First-principles data

- intermediate of the gas-phase ligand exchange NiCp2 + AlH3 → NiHCp + AlH2Cp, spin multiplicity 3, containing both old and new bonds: PW6B95-D3(BJ)//ωB97X-D3(BJ) (remark: not checked against measurements) enthalpy at 298 K relative to the separated reactants -54.6 kJ/mol
- the reactant complex of the gas-phase abstraction Pt(MeCp)(CH3)3 + Cl → Pt(cyclo[C(CH2)CHCHCHCH])(CH3)3 + HCl, doublet: r2SCAN-D4//ωB97X-D3(BJ) (remark: not checked against measurements) enthalpy at 298 K relative to the separated reactants -148.0 kJ/mol
- reactant complex for MoOF₄(g) + Si(OH)₂(OSiH₃)₂(g) → MoO(OSi(OH)(OSiH₃)₂)F₃(g) + HF(g), singlet; second reactant: a molecular model of a geminal silanol; surface modeled: silica: PBE0-D3(BJ)//ωB97X-D3(BJ) (remark: not checked against measurements) enthalpy at 298 K relative to the separated reactants -68.9 kJ/mol
- the reactant complex of the gas-phase reaction MoOF4 + Si(OH)(OSiH3)3 → Mo(OSi(OSiH3)3)(OH)F4, singlet; second reactant: a molecular model of a lone silanol; surface modeled: silica: PW6B95-D3(BJ)//ωB97X-D3(BJ) (remark: not checked against measurements) enthalpy at 298 K relative to the separated reactants -37.4 kJ/mol
- the product complex of the gas-phase ligand exchange Ga(C2H5)3 + Al(CH3)3 → Ga(C2H5)2(CH3) + Al(C2H5)(CH3)2, singlet: PBE0-D3(BJ)//ωB97X-D3(BJ) (remark: not checked against measurements) enthalpy at 298 K relative to the separated reactants -67.0 kJ/mol
- precursor complex of the gas-phase MoOF₄ + SiH₃OH reaction yielding Mo(OSiH₃)(OH)F₄, singlet; second reactant: a molecular model of a lone silanol, in its smallest model; surface modeled: silica: ωB97M-V//ωB97X-D3(BJ) (remark: not checked against measurements) enthalpy at 298 K relative to the separated reactants -65.1 kJ/mol
- encounter complex for gas-phase conversion of Ir(CH₂CHCH₂)(CO)₃ and Al(CH₃)₃ into Ir(CH₃)(CO)₃ and Al(CH₂CHCH₂)(CH₃)₂ by ligand exchange, calculated as a singlet: ωB97M-V//ωB97X-D3(BJ) (remark: not checked against measurements) enthalpy at 298 K relative to the separated reactants -50.2 kJ/mol
- intermediate species in the vapor-phase ligand exchange of HfCl₄ with Al(C₂H₅)₃ producing Hf(C₂H₅)Cl₃ and Al(C₂H₅)₂Cl, singlet, both breaking and forming bonds present: PW6B95-D3(BJ)//ωB97X-D3(BJ) (remark: not checked against measurements) enthalpy at 298 K relative to the separated reactants -98.4 kJ/mol
- product complex of the gas-phase ligand exchange BCl3 + Al(N(CH3)2)3 → BCl2N(CH3)2 + Al(N(CH3)2)2Cl, calculated as a singlet: PBE0-D3(BJ)//ωB97X-D3(BJ) (remark: not checked against measurements) enthalpy at 298 K relative to the separated reactants -304.8 kJ/mol
- reactant complex of the gas-phase oxidative addition Ir(acac) + HCl → IrH(acac)Cl, singlet; acac: acetylacetonate: r2SCAN-D4//ωB97X-D3(BJ) (remark: not checked against measurements) enthalpy at 298 K relative to the separated reactants -91.6 kJ/mol
- RhClF₅···AlCl₂F product complex formed by gas-phase ligand exchange between RhF₆ and AlCl₃, 2S + 1 = 4: PBE0-D3(BJ)//ωB97X-D3(BJ) (remark: not checked against measurements) enthalpy at 298 K relative to the separated reactants -258.7 kJ/mol
- product complex of the gas-phase reaction C6H5NH2 + Si(OH)3(Si(OH)3) → SiH(OH)3 + Si(OH)3(NHC6H5), singlet; second reactant: a molecular model of an oxygen vacancy, which is an Si-Si bond; surface modeled: silica: PBE0-D3(BJ)//ωB97X-D3(BJ) (remark: not checked against measurements) enthalpy at 298 K relative to the separated reactants -135.1 kJ/mol
- reactant complex of the gas-phase abstraction Ir(EtCp)(chd) + OH → Ir(cyclo[C(CH2CH2)CHCHCHCH])(chd) + H2O, doublet; chd: 1,3-cyclohexadiene: r2SCAN-D4//ωB97X-D3(BJ) (remark: not checked against measurements) enthalpy at 298 K relative to the separated reactants -86.8 kJ/mol
- intermediate species in the vapor-phase ligand exchange of RhCl(PF₃)₂ with AlH₃ producing RhH(PF₃)₂ and AlH₂Cl, singlet, both breaking and forming bonds present: ωB97M-V//ωB97X-D3(BJ) (remark: not checked against measurements) enthalpy at 298 K relative to the separated reactants -240.5 kJ/mol
- an intermediate of the gas-phase reaction RuO4 + Si(NH2)3 → RuO3 + Si(O)(NH2)3, doublet, with both the old and the new bonds; second reactant: a molecular model of a K centre, which is a threefold Si with an unpaired electron; surface modeled: silicon nitride: PBE0-D3(BJ)//ωB97X-D3(BJ) (remark: not checked against measurements) enthalpy at 298 K relative to the separated reactants -378.9 kJ/mol
- reactant complex of the gas-phase reaction HfCp2Cl2 + SiH3OH → Hf(OSiH3)Cp2Cl + HCl, singlet; second reactant: a molecular model of a lone silanol, in its smallest model; surface modeled: silica: PW6B95-D3(BJ)//ωB97X-D3(BJ) (remark: not checked against measurements) enthalpy at 298 K relative to the separated reactants -28.2 kJ/mol
- intermediate of the gas-phase ligand exchange Mo(CH2CHCH2)Cp(CO)2 + AlH3 → MoH(CH2CHCH2)(CO)2 + AlH2Cp, singlet, both breaking and forming bonds present: PW6B95-D3(BJ)//ωB97X-D3(BJ) (remark: not checked against measurements) enthalpy at 298 K relative to the separated reactants -34.7 kJ/mol
- product-complex minimum on the gas-phase potential energy surface for the protolysis InF₃ + HCl → InClF₂ + HF, calculated as a singlet: r2SCAN-D4//ωB97X-D3(BJ) (remark: not checked against measurements) enthalpy at 298 K relative to the separated reactants -122.1 kJ/mol
- pre-reaction complex of the gas-phase silylation RuCl₂(CO)₃ + SiH₄ → Ru(SiH₃)Cl(CO)₃ + HCl, calculated as a singlet: PBE0-D3(BJ)//ωB97X-D3(BJ) (remark: not checked against measurements) enthalpy at 298 K relative to the separated reactants -59.0 kJ/mol
- the product complex of the gas-phase abstraction WO2Cl2 + SiH3 → WO2Cl + SiH3Cl, doublet: ωB97M-V//ωB97X-D3(BJ) (remark: not checked against measurements; strong spin-orbit coupling is left out) enthalpy at 298 K relative to the separated reactants -65.5 kJ/mol
- reactant complex of the gas-phase ligand exchange Nb((CH3)3CN)(N(CH3)2)3 + BH3 → NbH((CH3)3CN)(N(CH3)2)2 + BH2N(CH3)2, calculated as a singlet: PBE0-D3(BJ)//ωB97X-D3(BJ) (remark: not checked against measurements) enthalpy at 298 K relative to the separated reactants -173.3 kJ/mol
- reactant complex of the gas-phase protolysis Rh(acac)3 + CH3OH → Rh(CH3O)(acac)2 + Hacac, singlet; Hacac: acetylacetone (enol), acac: acetylacetonate: PW6B95-D3(BJ)//ωB97X-D3(BJ) (remark: not checked against measurements) enthalpy at 298 K relative to the separated reactants -34.7 kJ/mol
- reactant complex of the gas-phase ligand exchange Rh(cod)Cp + AlH3 → RhH(cod) + AlH2Cp, singlet; cod: 1,5-cyclooctadiene: r2SCAN-D4//ωB97X-D3(BJ) (remark: not checked against measurements) enthalpy at 298 K relative to the separated reactants -52.4 kJ/mol
- encounter complex for gas-phase conversion of AlH(CH₃)₂ and SiH₂I₂ into Al(CH₃)₂I and SiH₃I by ligand exchange, calculated as a singlet: PBE0-D3(BJ)//ωB97X-D3(BJ) (remark: not checked against measurements) enthalpy at 298 K relative to the separated reactants -36.6 kJ/mol
- reactant complex of the gas-phase oxidative addition Ir(acac)(CO) + SiH2Cl2 → Ir(SiH2Cl)(acac)Cl(CO), singlet; acac: acetylacetonate: PW6B95-D3(BJ)//ωB97X-D3(BJ) (remark: not checked against measurements) enthalpy at 298 K relative to the separated reactants -104.9 kJ/mol
- reactant complex of the gas-phase oxidative addition Rh(Me-amd)(CO) + HCl → RhH(Me-amd)Cl(CO), singlet; Me-amd: N,N'-dimethylacetamidinate: PW6B95-D3(BJ)//ωB97X-D3(BJ) (remark: not checked against measurements) enthalpy at 298 K relative to the separated reactants -62.1 kJ/mol
- complex formed between HF and Si(OCH₃)(OSiH₃)₃ in the gas phase before they react to yield Si(OH)(OSiH₃)₃ and CH₃F, singlet; second reactant: a molecular model of a methoxy group; surface modeled: silica: PBE0-D3(BJ)//ωB97X-D3(BJ) (remark: not checked against measurements) enthalpy at 298 K relative to the separated reactants -34.9 kJ/mol
- HfCl₄···cyclo[NHSiH₂NHSiH₂] reactant complex leading to Hf(NHSiH₂NHSiH₂Cl)Cl₃ in the gas phase, singlet; second reactant: a molecular model of a silazane ring of two Si; surface modeled: silicon nitride: PW6B95-D3(BJ)//ωB97X-D3(BJ) (remark: not checked against measurements; a structure keeps a stray imaginary mode) enthalpy at 298 K relative to the separated reactants -87.5 kJ/mol
- the product complex of the gas-phase ligand exchange WF6 + AlH3 → WHF5 + AlH2F, singlet: PW6B95-D3(BJ)//ωB97X-D3(BJ) (remark: not checked against measurements) enthalpy at 298 K relative to the separated reactants -183.0 kJ/mol
- an intermediate of the gas-phase ligand exchange AlH(CH3)2 + Zn(C2H5)2 → Al(C2H5)(CH3)2 + ZnH(C2H5), singlet, with both the old and the new bonds: ωB97M-V//ωB97X-D3(BJ) (remark: not checked against measurements) enthalpy at 298 K relative to the separated reactants -86.3 kJ/mol
- reactant-side complex along the gas-phase abstraction path from InF₃ + SiCl₃ to InF₂ + SiCl₃F, calculated as a doublet: PW6B95-D3(BJ)//ωB97X-D3(BJ) (remark: not checked against measurements) enthalpy at 298 K relative to the separated reactants -41.0 kJ/mol
- product complex of the gas-phase reaction Si(CH3)3(N(CH3)2) + Si(O)(OSiH3)3 → Si(CH3)3(N(CH2)(CH3)) + Si(OH)(OSiH3)3, doublet; second reactant: a molecular model of a non-bridging oxygen, which is an Si-O radical; surface modeled: silica: PW6B95-D3(BJ)//ωB97X-D3(BJ) (remark: not checked against measurements) enthalpy at 298 K relative to the separated reactants -174.6 kJ/mol